Calculated properties

Fe (Im-3m) (in shear on (112) along [-1-11], other stresses relaxed) was studied in r²SCAN (remark: the same calculation in PBEsol missed its lab check; functionals differ widely for this metal), where its theoretical shear strength at the first true-stress peak equals 4.50 GPa. An ordered alloy with Sn on 1 of 16 Si sites in elemental silicon (Fd-3m) (electrically neutral F-43m cell of Si15Sn, shear loading along [11-2] on (111), fully relaxed apart from the imposed shear) was studied in RPBE (remark: not checked against measurements; earlier instabilities weren't tested), where its theoretical shear strength at the first true-stress peak equals 6.85 GPa, its shear strain (engineering) at peak stress equals 31.5 % and its relative change in theoretical shear strength compared with the undoped material equals -12.2 %. Within PBEsol, an ordered alloy with Ga on 1 of 16 C sites in carbon (Fd-3m) (electrically neutral F-43m cell of C15Ga, shear loading along [11-2] on (111), fully relaxed apart from the imposed shear) (remark: not checked against measurements; earlier instabilities weren't tested) is found to have a theoretical shear strength at the first true-stress peak of 51.1 GPa, a shear strain (engineering) at peak stress of 24.5 % and a relative change in theoretical shear strength compared with the undoped material of -45.7 %. Within r²SCAN, an ordered alloy with Si on 1 of 8 Al sites in AlN (P63mc) (wurtzite structure, neutral Al7SiN8 cell of symmetry P3m1, in shear on (10-10) along [-12-10], other stresses relaxed) (remark: not checked against measurements; earlier instabilities weren't tested) is found to have a theoretical shear strength at the first true-stress peak of 19.0 GPa, a shear strain (engineering) at peak stress of 24.5 % and a relative change in theoretical shear strength compared with the undoped material of -4.4 %. Within r²SCAN, gallium monoarsenide (F-43m) (shear plane (111), shear direction [11-2], isotropic tension held at 2 GPa, remaining stresses relaxed, with the hydrostatically expanded crystal as the stress and strain reference) (remark: not checked against measurements; another distortion may set in much earlier) is found to have a theoretical shear strength at the first true-stress peak of 6.57 GPa and a shear strain (engineering) at peak stress of 42 %. elemental rhodium (Fm-3m) (sheared along [-1-12] on (111), cell otherwise free to relax) was studied in RPBE (remark: the same calculation in r2SCAN missed its lab check), where its theoretical shear strength at the first true-stress peak equals 18.3 GPa. Within HSE06 on r2SCAN geometries, SiC (P63mc) (4H polytype, in shear on (0001) along [1-100], other stresses relaxed) (remark: the same calculation in r2SCAN missed its lab check) is found to have an ideal shear strength τ_max (estimated at the strain where the r2SCAN stress peaks) of 33.7 GPa. Within PBEsol, indium monophosphide (F-43m) (sheared along [001] on (110), cell otherwise free to relax) (remark: the same calculation in r2SCAN missed its lab check) is found to have a theoretical shear strength at the first true-stress peak of 10.2 GPa. Within r²SCAN, iridium (Fm-3m) (shear plane (111), shear direction [11-2], isotropic tension held at 2 GPa, remaining stresses relaxed, with the hydrostatically expanded crystal as the stress and strain reference) (remark: not checked against measurements; in r2SCAN an instability sets in before the peak) is found to have a theoretical shear strength at the first true-stress peak of 19.7 GPa and a shear strain (engineering) at peak stress of 15 %. columbium (Im-3m) (sheared along [-1-11] on (123), cell otherwise free to relax) was studied in RPBE (remark: the same calculation in r2SCAN missed its lab check), where its theoretical shear strength at the first true-stress peak equals 6.05 GPa. Within RPBE, molybdenum (Im-3m) (shear plane (112), shear direction [-1-11], isotropic tension held at 2 GPa, remaining stresses relaxed, with the hydrostatically expanded crystal as the stress and strain reference) (remark: not checked against measurements) is found to have a theoretical shear strength at the first true-stress peak of 14.5 GPa and a shear strain (engineering) at peak stress of 17.5 %. Within r²SCAN, GaN (P63mc) (wurtzite structure, in shear on (11-22) along [-1-123], other stresses relaxed) (remark: this method missed its lab check) is found to have a theoretical shear strength at the first true-stress peak of 21.2 GPa and a theoretical shear strength normalised by the shear modulus of 0.166. ZnO (P63mc) (wurtzite structure, in shear on (10-10) along [-12-10], other stresses relaxed) was studied in RPBE (remark: the same calculation in r2SCAN missed its lab check), where its theoretical shear strength at the first true-stress peak equals 7.46 GPa. Within RPBE, germanium (Fd-3m) (sheared along [001] on (110), cell otherwise free to relax) (remark: the same calculation in r2SCAN missed its lab check) is found to have a theoretical shear strength at the first true-stress peak of 9.43 GPa. wolfram (Im-3m) (relaxed (112)[-1-11] shear, constant hydrostatic P = 8 GPa, stress and strain measured from the pressurized state) was studied in r²SCAN (remark: not checked against measurements), where its theoretical shear strength at the first true-stress peak equals 20.2 GPa and its shear strain (engineering) at peak stress equals 17.5 %. zirconium(IV) oxide (P4_2/nmc) (tetragonal structure, in shear on (010) along [100], other stresses relaxed) was studied in r²SCAN (remark: this method missed its lab check; in r2SCAN an instability sets in before the peak), where its theoretical shear strength at the first true-stress peak equals 24.2 GPa and its theoretical shear strength normalised by the shear modulus equals 0.141.